Calculated properties

## clean Mo(110), N atom (bonded to 2 C and Ta, and to Mo of the surface; one of 3 alike) of intact adsorbed Ta(NMe2)5, coverage 0.89 per nm²
r²SCAN on r²SCAN+rVV10 geometries results
remark: partly dissociated, with a bond stretched by over 18%; at best metastable, as a reacted form is lower
ground-state q_Bader(N): -1.26 e
Bader charge on N in the core-hole state, including the charge of the hole: -1.21 e
increase in the adsorbate's Bader electron population with the core hole (an overestimate of the charge transfer): 0.69
highest minus lowest initial-state N 1s core-level shift (CLS) among like atoms: 0.09 eV

## polar orthorhombic (Pca21) Hf0.5Zr0.5O2 with Mg on 3.12% of the cation sites and compensating vacancies on 1.56% of the O sites, (111) film at 0% biaxial strain, one quasi-random Zr16Hf15MgO63 cell, uniform polarization reversal with oxygen crossing the cation planes, through Pbcm
HSE06 on r²SCAN+rVV10 geometries results
calculated bandgap (at the transition state): 5.0 eV

## monoclinic (P21/c) ZrO2 with Gd on 6.25% of the cation sites, Ge on 3.12% of the cation sites and compensating vacancies on 1.56% of the O sites, stress-free, one quasi-random Zr29Gd2GeO63 cell
PBEsol results
remark: not checked against measurements
ΔE relative to the polar Pca2_1 phase: -37.5 meV per formula unit

## Si0.5Ge0.5(100)-(2×1), with one H on each dimer atom, etch step (*Si)2Si(OH)2 + H2O(g) → (*Si)Si(OH)3 + *SiH (H2O breaking the Si-Si back bond; once the site has reacted with 1 H2O), at the Si that starts bonded to O at 1.64, O at 1.65, Si at 2.36 and Si at 2.36 Å, whose 2.36 Å bond breaks, 1.22 nm² cell
HSE06-D3(BJ)//r²SCAN+rVV10 with a CCSD(T) cluster correction results
remark: not checked against measurements; one random arrangement of the alloy
adsorption energy of the pre-reaction complex (negative if exothermic): -0.48 eV
product energy relative to the separated reactants: -0.92 eV